First-principles data

MACE-MPA-0 (machine-learned potential) gives MgZr2O5 (space group Cmcm) a bulk modulus of 127 GPa. DFT-PBEsol predicts that Pb2HfTiO6 (space group R3m) has a bulk modulus of 140 GPa. MACE-MPA-0 (machine-learned potential) predicts that Cd2O6SiSn (space group R3) has a bulk modulus of 137 GPa. MACE-MPA-0+D3(BJ) (machine-learned potential) gives GeMg2O6Si (space group R3) a bulk modulus of 186 GPa. MACE-MPA-0 (machine-learned potential) predicts that Ni3PdSi4 (space group Pm) has a bulk modulus of 159 GPa. DFT-PBEsol gives Cu (space group Fm-3m) (remark: doubtful) a bulk modulus of 171 GPa. Experiment gives it a bulk modulus of 142 GPa (fcc). MACE-MPA-0 (machine-learned potential) predicts that AlGaIn2S6 (space group R3) has a bulk modulus of 80 GPa. MACE-MPA-0 (machine-learned potential) gives Ni4Si4TiZr (space group Cmmm) a bulk modulus of 171 GPa.